Crystal & Space group & System & experimental value & Theory & Remark & Result \\
\hline
MgZn2O3 & R3 & - & - & PBE+D3(BJ) & doubtful: it includes the strain energy of another functional's geometry & formation energy per atom -1.8 eV/atom \\
PtSeTe & #156 & Cr atom occupying a Pt lattice site, 1/9 substitution & - & rev-vdW-DF2 & - & degree of spin polarisation around E$_F$ 4.35 %; total magnetization of the cell 2.716 μB; maximum local spin moment 2.712 μB \\
rhombohedral Bi2Se3 & R-3m & sheet, 3 layers & - & PBEsol+D3(BJ) & - & cleavage energy E$_{cl}$ 0.8 J/m² \\
wurtzite aluminium phosphide(10$\bar{1}$0) & #186 & d$_{slab}$ = 10.1 Å & - & r2SCAN meta-GGA & - & CBM depth below vacuum 3.8 eV \\
Co$_2$Al$_3$ & #12 & - & - & DFT (PBEsol) & - & average DOS within approximately ±0.4 eV of the Fermi level 0.543 states/eV per atom \\
RhSb3 & Im-3 & (110) surface, 9.8 Å film & - & DFT-LDA & - & E$_{surf}$ 1.2 J/m² \\
ZrGeO$_4$ (zirconium germanate) & - & (001)-oriented slab, approximately 10 Å thick & - & DFT (PBEsol) & - & valence band maximum below the vacuum level 7.5 eV \\
tetragonal zirconium dioxide & - & neutral O monovacancy, 24-atom supercell & undoped ZrO2 (tetragonal, P42/nmc): band gap = 5.8 eV & LAK & - & computed maximum gap around the Fermi energy 3.066 eV; computed energy of the lowest unoccupied state relative to the highest occupied state 1.494 eV \\
GaAlO3 & R-3 & (0001) surface, 4.5 Å film & - & HSE06@PBE & - & CBM depth below vacuum 2.8 eV \\
Al$_4$B$_4$N$_4$AsP$_3$ & #187 & - & - & MACE-MPA-0+D3(BJ) (machine-learned potential) & doubtful: it relaxed to a cell whose proportions differ from the given one's by over 8% & G$_{VRH}$ 54.54 GPa; E$_{Hill}$ 142.2 GPa; second-order elastic constant C$_{11}$ 419.3 GPa; second-order elastic constant C$_{12}$ 182.3 GPa; second-order elastic constant C$_{13}$ 32.46 GPa; second-order elastic constant C$_{33}$ 94.81 GPa \\
Ca$_3$PbF$_8$ & #221 & neutral Pb-on-Ca antisite, 24 atoms per supercell, pure elements as reference & - & SevenNet-0 (machine-learned potential) & - & energy of formation 4.8 eV \\
GeSi$_2$N$_4$ & #122 & - & - & r2SCAN meta-GGA & doubtful: it includes the strain energy of another functional's geometry & formation energy per atom -0.9 eV/atom \\